Calculated properties

Compound, Symmetry, Theory, Result
Sc3Mg2Ru, P4/mmm, DFT-r2SCAN, mean Bader atomic volume of scandium 15.0 Å^3; mean Bader atomic volume of magnesium 24.9 Å^3; mean Bader atomic volume of ruthenium 32.6 Å^3
C18H28Br2, P-1, r2SCAN+rVV10, mean Bader atomic volume of carbon 9.0 Å^3; mean Bader atomic volume of hydrogen 6.8 Å^3; mean Bader atomic volume of bromine 32.9 Å^3
Sc3CSb, Cmmm, DFT-r2SCAN, mean Bader atomic volume of scandium 12.5 Å^3; mean Bader atomic volume of carbon 17.7 Å^3; mean Bader atomic volume of antimony 39.1 Å^3
Ag2Au3, P4/m, DFT-r2SCAN, mean Bader atomic volume of silver 15.6 Å^3; mean Bader atomic volume of gold 18.6 Å^3
Sc8IrPd2, C2/m, DFT-r2SCAN, mean Bader atomic volume of scandium 13.6 Å^3; mean Bader atomic volume of iridium 43.2 Å^3; mean Bader atomic volume of palladium 37.9 Å^3
BaZrSe3, Pnma, r2SCAN+rVV10, mean Bader atomic volume of barium 27.1 Å^3; mean Bader atomic volume of zirconium 13.4 Å^3; mean Bader atomic volume of selenium 33.4 Å^3
CaPtSi, Pnma, DFT-r2SCAN, mean Bader atomic volume of calcium 12.6 Å^3; mean Bader atomic volume of platinum 26.8 Å^3; mean Bader atomic volume of silicon 16.5 Å^3
HfMoFe, Imma, DFT-r2SCAN, mean Bader atomic volume of hafnium 14.8 Å^3; mean Bader atomic volume of molybdenum 19.0 Å^3; mean Bader atomic volume of iron 14.8 Å^3